First-principles data

* N dangling bond (backed by two Si) near the interface of Si3N4 on the polar faces of GaN, 2.7 Å into amorphous Si3N4 from interface 1 (Ga face, (0001), of GaN): HSE06 (remark: one site in one model; the carrier is trapped on other atoms nearby; this method missed its lab check) (0/-1) charge transition level above the VBM of GaN 1.14 eV
* an N vacancy near the interface of SiO2 on the polar faces of GaN, 5.9 Å into the GaN from interface 2, the N face, (000-1), of GaN against SiO2: r2SCAN (remark: one site in one model; one charge is only metastable; an unsure charge correction; the same calculation in HSE06 missed its lab check) (+3/+2) charge transition level above the VBM of GaN -0.01 eV, (+3/+1) charge transition level above the VBM of GaN -0.06 eV
* near-interface O vacancy in HfO2/GaN(0001), 1.5 Å from the N-face GaN (000-1) interface (interface 2) into the amorphous HfO2, bonded to 3 Hf: r2SCAN (remark: one site in one model; one charge is only metastable; the defect moves or rebonds away from this site; the same calculation in HSE06 missed its lab check) (0/-1) charge transition level above the VBM of GaN 3.37 eV